Simulation summary

When the reaction Y* + 3 F* + PMe3(g) → Y vacancy + YF3(PMe3)(g) at a top Y atom (originally bonded to 8 F) on YF3(010) (1.66 nm² cell) is calculated with rev-vdW-DF2//r2SCAN+rVV10 (remark: not checked against measurements), the overall reaction energy per removed atom is 4.43 eV. When the etch reaction ZrF4(s) + 4 CH3OH(g) → Zr(OCH3)4(g) + 4 HF(g) of bulk ZrF4 (C2/c) is calculated with RPBE//r2SCAN+rVV10 (remark: only r2SCAN+rVV10 has a lab check's verdict), the overall reaction energy per removed atom is 2.50 eV. We ran rev-vdW-DF2//r2SCAN+rVV10 on the reaction Ga* + 3 CF3COOH(g) → Ga vacancy holding 3 H + Ga(CF3COO)3(g) at a top Ga atom (originally bonded to 3 O) on bare β-Ga2O3(010) (1.37 nm² cell) (remark: r2SCAN+rVV10 missed its lab check on which materials etch; the surface is metastable, as it has a lower form) and found that its overall reaction energy per removed atom is -2.98 eV. When the reaction Al* + 3 F* + 3 SiCl4(g) → Al vacancy + AlCl3(g) + 3 SiFCl3(g) at a top Al atom (originally bonded to 2 O and 2 F) on amorphous-phase Al2O3, θ(F) = 7.2 nm⁻² (1.11 nm^2 surface supercell) is calculated with RPBE//r2SCAN+rVV10 (remark: r2SCAN+rVV10 missed its lab check on which materials etch; one patch of a glass that a learned potential made; the surface is metastable, as it has a lower form), the overall reaction energy per removed atom is 0.99 eV.